Simulation summary

1. CrFe2AlC [P4/mmm]: DFT (PBEsol) mean density of states in a window of roughly ±0.4 eV centred on EF 0.860 states/eV per atom, spin polarization ratio near the Fermi energy -12.57 %, largest single-site spin moment (m_max) 1.079 μB
2. scandium chromium oxide (ScCrO3) [Pnma], neutral Cr vacancy (VCr), 40-atom cell, chemical potentials of the pure elements: r2SCAN+rVV10 (remark: not the ground state; doubtful: it includes the strain energy of another functional's geometry) defect formation energy 6.34 eV
3. Ca3O12SbTi5 [P1], far configuration: PET-OMAD-S (machine-learned potential) binding energy Eb of the defect pair (negative for attraction) -0.535 eV
4. intermetallic Y3PdAg2(110) [P4/mmm], 10.0 Å slab: hybrid DFT (HSE06) E_vac − EF 3.20 eV
5. intermetallic Ti2WCu(110) [P4/mmm], 6.7 Å slab: DFT (PBEsol) mean density of states in a window of roughly ±0.2 eV centred on EF 1.084 states/eV per atom
6. BMg3N3 [P4/mmm], B-site Sn (SnB), substitution level 1/4: DFT (r2SCAN) lattice parameter along the a axis 3.114 Å, cell length c 8.178 Å, ⟨d⟩ from the doped site to its 2 NNs 1.972 Å, lattice volume change on a per-atom basis 6.223 %
7. calcium nitride (Ca3N2) [P-3m1], (10-11)-oriented surface, 17.8 Å slab: hybrid DFT (HSE06) mean NN distance 2.381 Å, film thickness (nucleus to nucleus) 16.97 Å, minimum nearest-neighbour distance 2.283 Å
8. CNb2Si [P6_3/mmc], Nb-site vanadium, substitution level 1/16: r2SCAN+SOC mean density of states in a window of roughly ±0.4 eV centred on EF 0.374 states/eV per atom
9. iron cobalt germanide (FeCo6Ge) [P-6m2], Co-site Ga (GaCo) (site 1 of 2), substitution level 1/18: DFT (PBEsol) mean density of states in a window of roughly ±0.4 eV centred on EF 1.206 states/eV per atom, spin polarization ratio near the Fermi energy -38.94 %, M_tot per cell 28.11 μB, largest single-site spin moment (m_max) 2.445 μB
10. B11 TiAg [P4/nmm]: WC mean density of states in a window of roughly ±0.4 eV centred on EF 0.594 states/eV per atom
11. pyrite-type O2Rh(110), 5.1 Å slab: hybrid DFT (HSE06) mean density of states in a window of roughly ±0.2 eV centred on EF 0.138 states/eV per atom
12. calcium lutetium oxide (Ca3Lu4O9) [R3]: SevenNet-l3i5 (machine-learned potential) ΔHf -3.34 eV atom⁻¹
13. beta-HgS, Hg-site Pd (PdHg), substitution level 1/16: DFT (r2SCAN) M_tot per cell 2.074 μB, largest single-site spin moment (m_max) 0.828 μB
14. tungsten phosphide (WP2) [Cmc2_1], W-site Li (LiW), substitution level 1/12: DFT (r2SCAN) substitution energy E_sub 1.49 eV
15. scandium zirconium nitride (ScZr5N6) [C2/m], N-site O (ON) (site 1 of 2), substitution level 1/18: DFT (PBEsol) mean density of states in a window of roughly ±0.4 eV centred on EF 0.312 states/eV per atom
16. PdNi, (11-20) film, about 8 Å thick, with Fe for the outermost Pd: hybrid DFT (HSE06) net magnetic moment μ 1.14 μB/atom
17. AgCl6LiMnPb [R3]: PET-OMat-S (machine-learned potential) GH 9.19 GPa, polycrystalline Young's modulus (Hill) 24.83 GPa, highest Γ-point phonon frequency of the simulation cell 235.8 cm^-1, alloy formation enthalpy from the R-3 parent compounds Ag2PbMnCl6 and Li2PbMnCl6 1.293 meV/atom, isotropic Poisson ratio (VRH) 0.350, vL (polycrystal) 3.235 km s⁻¹
18. HfAuAl [P-62m], (10-10) surface, 5.8 Å film: hybrid DFT (HSE06) theoretical VBM–CBM gap 0.00 eV
19. intermetallic PdAlPb [F-43m]: DFT (r2SCAN) mean density of states in a window of roughly ±0.4 eV centred on EF 0.321 states/eV per atom
20. potassium chromium oxide (KCr4O8) [I4/m]: DFT (r2SCAN) mean density of states in a window of roughly ±0.4 eV centred on EF 0.289 states/eV per atom, spin polarization ratio near the Fermi energy 100 %, largest single-site spin moment (m_max) 2.071 μB
21. intermetallic Mn2PtNi9 [Cmmm]: DFT (r2SCAN) net magnetic moment μ 1.19 μB/atom
22. Cu2GeS3 [Imm2], S-site O (OS) (next to 2 Cu and 2 Ge), substitution level 1/15: MACE-MPA-0 (machine-learned potential) substitution energy E_sub -0.91 eV
23. Mg3InLa2PtLi [Cm]: hybrid DFT (HSE06) (remark: doubtful: it includes the strain energy of another functional's geometry) ΔHf -0.49 eV atom⁻¹
24. potassium palladium telluride (K2Pd3Te4) [Fmmm]: hybrid DFT (HSE06) theoretical lowest direct band-gap energy E_dir 1.027 eV